Computed values

| formula | system | functional | remark | Eth (thermochemical, 0 K) [eV] |
|---|---|---|---|---|
| gas-phase electron-impact dissociative ionization e + AlCl(NiPr2) → AlCl⁺ + NiPr2 + 2e | - | CCSD(T)//ωB97X-D3(BJ) | not checked against measurements | 11.11 |
| electron-impact dissociative ionization of gaseous PCl2(hmds) to neutral PCl2 and a rearranged hmds⁺ cation, with 2 electrons leaving | hmds: bis(trimethylsilyl)amido | r2SCAN-D4//ωB97X-D3(BJ) | not checked against measurements | 9.11 |
| gas-phase dissociative electron attachment e⁻ + Si(CH2SiMe3)Cl3 → Si(CH2SiMe3)Cl2 + Cl⁻ | - | CCSD(T)//ωB97X-D3(BJ) | not checked against measurements | 1.26 |
| the gas-phase dissociative ionization e⁻ + Zr(OMe)3(OSiMe3) → Zr(OMe)2(OSiMe3)⁺ (rearranged) + OCH3 + 2 e⁻ | - | ωB97M-V//ωB97X-D3(BJ) | not checked against measurements | 10.51 |